Computed values

r²SCAN run on zinc-blende indium phosphide (F-43m, cubic), phosphorus on the indium site paired with phosphorus on the indium site (P_In–P_In), charge -2, C1 symmetry, local vibrational mode: the 7th highest of 10 found about its light atoms, mostly of atoms other than the defect's P and P, in a phonon gap (remark: further local modes may be missing) finished: squared amplitude of the mode's normalized mass-weighted eigenvector on one P atom 2.25 Å from the defect's P = 0.49, squared amplitude of the mode's normalized mass-weighted eigenvector on one P atom 2.23 Å from the defect's P = 0.08, fractional contribution of one of the defect's two phosphorus atoms to the kinetic energy of the mode = 0.05, squared amplitude of the mode's normalized mass-weighted eigenvector on one P atom 2.17 Å from the defect's P = 0.05, fractional contribution to the mode's kinetic energy from the defect's other phosphorus atom = 0.03, squared amplitude of the mode's normalized mass-weighted eigenvector on one P atom 2.22 Å from the defect's P = 0.03
r²SCAN run on 4H-silicon carbide (P63mc, hexagonal), native carbon interstitial paired with a vanadium-on-silicon substitution, 4H polytype, charge +3, Cs symmetry, local vibrational mode: the 3rd highest of 4, mostly of atoms other than the defect's C, in a phonon gap finished: proportion of the vibrational mode's kinetic energy localised on the carbon neighbour with the greater share among the 2 at 1.41 Å from the defect's carbon = 0.58, fraction of the mode's kinetic energy on a V atom 1.84 Å from the defect's C atom = 0.04, mode kinetic energy fraction on the defect C = 0.03, E_kin(atom)/E_kin(mode) for C at 1.41 Å from the defect C (smaller ratio of 2 such atoms) = 0.02
r²SCAN run on monoclinic zirconia (P21/c, monoclinic), silicon-on-zirconium substitution paired with a calcium-on-zirconium substitution (Si_Zr–Ca_Zr), charge -2, C1 symmetry, local vibrational mode: the highest of 3, mainly a stretch of O-Si finished: squared amplitude of the normalised mass-weighted eigenvector on one O atom at a distance of 1.62 Å from the defect Si = 0.73, mode kinetic energy fraction on the defect Si = 0.19, squared amplitude of the normalised mass-weighted eigenvector on one O atom at a distance of 1.67 Å from the defect Si = 0.03
r²SCAN run on zinc-blende gallium phosphide, phosphorus on the gallium site (P_Ga), charge +1, Td symmetry, local vibrational mode: the highest of 2, mostly of atoms other than the defect's P, in a phonon gap (remark: the cell may be too small) finished: proportion of the vibrational mode's kinetic energy localised on the phosphorus neighbour with the greater share among the 2 at 2.34 Å from the defect's phosphorus = 0.22, proportion of the vibrational mode's kinetic energy localised on the phosphorus neighbour with the greater share among the 2 at 2.33 Å from the defect's phosphorus = 0.21, E_kin(atom)/E_kin(mode) for P at 2.33 Å from the defect P (smaller ratio of 2 such atoms) = 0.21, E_kin(atom)/E_kin(mode) for P at 2.34 Å from the defect P (smaller ratio of 2 such atoms) = 0.19